r2SCANh gives Al₁₅InZn₁₆O₁₆N₁₆ in Cm (ISPIN = 1) a calculated E_g of 3.11 eV.
DFT-HSE06 gives InGa3O6 in Cm a calculated E_g of 3.31 eV. Measurements on (In0.25Ga0.75)2O3 (alloy) find a band gap of 4.55 eV (film).
r2SCANh gives thallium antimony telluride (TlSbTe₂) in R3̄m a calculated E_g of 0.60 eV.
DFT-r2SCAN gives TiWB in Cmcm a calculated E_g of 0.00 eV.
HSEsol predicts that 3C-silicon carbide has a calculated E_g of 2.16 eV. Experiment gives it a band gap of 2.2 eV (β (cubic, diamond-type)).
DFT-HSE06 predicts that Ga₆Sr₂O₁₁ in Pnnm has a calculated E_g of 4.51 eV.
DFT-HSE06 predicts that MoCu₂O₄ in C2/c has a calculated E_g of 2.35 eV.
DFT-HSE06 gives kesterite SnZnAg₂Te₄ a calculated E_g of 0.85 eV.
B3LYP predicts that Zn16Ga7BO16N8 in Pm has a calculated E_g of 2.97 eV.
B3LYP predicts that Al₈Zn₁₅MgCu₈S₃₂ in I4̄ has a calculated E_g of 3.16 eV.
DFT-r2SCAN predicts that bismuth platinate pyrochlore has a calculated E_g of 1.03 eV.
r2SCAN+rVV10 predicts that Lu₂BaTe₄ in Pnma has a calculated E_g of 1.01 eV.
DFT-HSE06 predicts that Ca₂SrP₂ in P3̄m1 has a calculated E_g of 2.33 eV.
DFT-r2SCAN predicts that CuBe2GaTe4 in I-4 has a calculated E_g of 1.08 eV.
DFT-HSE06 gives CdMgSi₂Sb₄ in I4̄ a calculated E_g of 1.26 eV.
DFT-HSE06 gives Y₃Ge₆N₁₁ in P4bm a calculated E_g of 4.07 eV.